| crystal | symmetry | theory | remark | result |
|---|---|---|---|---|
| Cu2 Lu1 O2 Se2 Tb1 | P4mm, no. 99 | HSE06 | 4f levels left out | calculated least direct gap 2.28 eV |
| Cu1 Mn1 Pt2 | P4/mmm, no. 123 | r2SCAN | - | colour CIELAB (L*) 80; colour CIELAB (a*) 1; colour CIELAB (b*) -3; colour CIELAB (C*) 3 |
| Cu1 F1 O3 V1 | P1̄, no. 2 | r²SCAN+U | - | net moment 0.00 μB per atom |
| Ge1 Nd1 Si1 | Imma, no. 74 | r2SCAN | - | electrons per atom (filled shells, Si 3p) 2.8; band centre from the Fermi level (filled shells, Si 3p) -3.99 eV |
| C₈H₁₂Cl₄N₄Sn | P2₁/c, no. 14 | r²SCAN+rVV10 | - | mean Bader basin volume (Sn) 13.7 Å³; mean Bader basin volume (C) 9.8 Å³; mean Bader basin volume (N) 13.3 Å³; mean Bader basin volume (H) 5.7 Å³; mean Bader basin volume (Cl) 29.6 Å³ |
| Li2CaTiO4 | I-42m | r2SCAN | - | electron density of states mass 7.5 m_e; effective density of conduction states at 300 K 5.1e+20 per cm³; distance to the next conduction band 0.34 eV; hole mass 3.8 m_e; hole density of states mass 4.0 m_e; effective density of valence states at 300 K 2e+20 per cm³ |
| Ga1 Sb1 V6 | Amm2, no. 38 | r2SCAN | - | net spin moment (with spin-orbit coupling) 0.88 μB per formula unit |
| AcCrOsO6 | P312 | r²SCAN+U | - | resistivity times mean free path along worst axis 933 ×10⁻¹⁶ Ω m² |
| La5YN6 | C2/m | r2SCAN | - | gap slope with pressure -36.8 meV/GPa; calculated gap slope with log volume 4.95 eV; calculated least direct gap slope with log volume 4.95 eV; hydrostatic bulk modulus 135 GPa |
| Ba3In2O5Cl2 | I4/mmm | r2SCAN | - | mean Bader basin volume (Ba) 23.9 Å³; mean Bader basin volume (In) 12.0 Å³; mean Bader basin volume (O) 14.5 Å³; mean Bader basin volume (Cl) 29.6 Å³ |
| joegoldsteinite (MnCr₂S₄) | - | r2SCAN | - | effective density of valence states at 300 K 9.4e+20 per cm³; distance to the next valence band of its spin 0.00 eV; distance to the valence top of the other spin 0.00 eV |
| F6 Sn1 Yb1 | R3̄, no. 148 | HSE06 | - | calculated least direct gap 0.43 eV |
| Bi1 O2 | C2/c, no. 15 | r2SCAN | - | bulk over shear modulus 1.73; longitudinal sound speed 3.87 km/s; transverse sound speed 2.22 km/s; mean sound speed 2.46 km/s; Debye temperature 302 K; minimum lattice thermal conductivity 0.78 W/(m K) |
| HfTi2B6 | P6/mmm | r2SCAN | - | elastic constant (C11) 651 GPa; elastic constant (C12) 64.0 GPa; elastic constant (C13) 110 GPa; elastic constant (C33) 459 GPa; elastic constant (C44) 260 GPa |
| La2Rh4AuGe3 | P-4m2 | r2SCAN | - | mean Bader basin volume (La) 20.7 Å³; mean Bader basin volume (Rh) 19.7 Å³; mean Bader basin volume (Au) 20.8 Å³; mean Bader basin volume (Ge) 16.4 Å³ |
| Al3 Ni4 Zr1 | R3̄m, no. 166 | r2SCAN | - | mean Bader charge (Zr) 1.61 e; mean Bader charge (Ni) -1.75 e; mean Bader charge (Al) 1.80 e |
| C₃₄H₂₈CaN₂O₈P₂ | C2, no. 5 | r²SCAN+rVV10 | - | mean Bader charge (Ca) 1.66 e; mean Bader charge (C) 0.10 e; mean Bader charge (P) 3.86 e; mean Bader charge (O) -1.48 e; mean Bader charge (N) -1.34 e; mean Bader charge (H) 0.07 e |
| InTi4Te8 | R3m | r²SCAN+rVV10 shifted to the HSE06 gap | - | refractive index at long wavelengths 4.10; electronic permittivity 16.8; refractive index at 589 nm 3.46; birefringence at long wavelengths 0.151; birefringence at 589 nm 0.060; onset of direct absorption at 1 per μm 0.77 eV |
| B12 Cs2 H12 | Fm3̄, no. 202 | r2SCAN | - | field gradient's asymmetry (H) 0.04; quadrupole coupling size (H) 0.136 MHz; highest NQR line (H) 0.104 MHz |
| Cs1 F4 O10 P3 Ti2 | P2/c, no. 13 | r2SCAN | - | electrons per atom (filled shells, O 2p) 5.0; band centre from the valence band top (filled shells, O 2p) -2.76 eV; electrons per atom (filled shells, F 2p) 5.5; band centre from the valence band top (filled shells, F 2p) -3.86 eV |
| Ag2 S2 Sr1 | P3̄m1, no. 164 | GW (G₀W₀@r²SCAN) | - | calculated least direct gap 1.94 eV; quasiparticle weight at valence top 0.76; quasiparticle weight at conduction bottom 0.80; calculated band gap with spin-orbit coupling 1.93 eV; calculated least direct gap with spin-orbit coupling 1.93 eV |
| Au8 In2 Mg1 | Immm, no. 71 | r2SCAN | - | colour CIELAB (L*) 88; colour CIELAB (a*) 2; colour CIELAB (b*) 9; colour CIELAB (C*) 9 |
| Co4 Ga9 La11 | Cmmm, no. 65 | r2SCAN | - | volume 24.1 Å³ per atom |
| C₇H₆N₄S₃ | P2₁, no. 4 | r²SCAN+rVV10 | - | energy of formation 0.09 eV per atom |
| In1 Mg3 | I4/mmm, no. 139 | r2SCAN | - | bulk modulus 44 GPa |
| Ag1 Ba1 F4 | C2/c, no. 15 | r2SCAN | - | elastic constant (C11) 24.6 GPa; elastic constant (C12) 24.2 GPa; elastic constant (C13) 27.8 GPa; elastic constant (C22) 66.3 GPa; elastic constant (C23) 38.4 GPa; elastic constant (C33) 66.9 GPa |
| Cl8 Cs6 Sn1 | R3̄, no. 148 | r²SCAN with spin–orbit coupling | - | valence spin splitting 0.00 meV; valence spin splitting coefficient α 0.00 eV Å; conduction spin splitting 0.00 meV; conduction spin splitting coefficient α 0.00 eV Å |
| Ca1 Ni1 Si1 | P2₁3, no. 198 | r2SCAN | - | mean Bader charge (Ca) 1.38 e; mean Bader charge (Ni) -1.16 e; mean Bader charge (Si) -0.22 e |
| Rb2 Te2 | Pbam, no. 55 | r²SCAN+rVV10 | - | field gradient Vzz (Rb) 3.25 ×10²¹ V/m²; field gradient's asymmetry (Rb) 0.70; quadrupole coupling size (Rb) 10.5 MHz; highest NQR line (Rb) 5.66 MHz; field gradient Vzz (Te) 82.4 ×10²¹ V/m²; field gradient's asymmetry (Te) 0.07 |
| In2 N1 O1 Y6 | Fm3̄m, no. 225 | r2SCAN | - | volume 22.0 Å³ per atom |
| C6H14N8O4 | P21/c | r²SCAN+rVV10 | - | energy above hull 181 meV/atom; cohesive energy 4.38 eV/atom; density 1.62 g/cm³ |
| Cu1 Pd1 Pt2 | P4/mmm, no. 123 | r2SCAN | - | width of hyperbolic range 0.00 eV; mean interband ε2 from 800 to 2500 nm 48 |